DFT results

Formula	Space group	Case	Method	Remark	Result
O3Sn2	No. 12	atomically thin sheet, 1 layer	r2SCAN+D3(BJ)	-	CBM depth below vacuum 3.21 eV
Tl2TiO3	Pnma	(100) surface, 6.3 Å film	r2SCAN meta-GGA	-	average nearest-neighbour interatomic distance 2.031 angstrom; geometric slab thickness excluding atomic radii 5.867 angstrom; minimum interatomic distance 1.796 angstrom
Ag2CuIr3Ni	No. 8	-	HSE06 hybrid DFT	-	enthalpy of formation 0.43 eV/atom
Co5Rh3Ru4	No. 156	Pt_Rh defect (site 1 of 3), 16.7% Pt	BEEF-vdW	doubtful	density of states within about 0.4 eV of the Fermi energy 1.189 states/eV per atom; spin polarization P close to the Fermi level -8.08 %; total magnetic moment per cell 14.58 μ_B; largest atomic spin magnetic moment 1.838 μ_B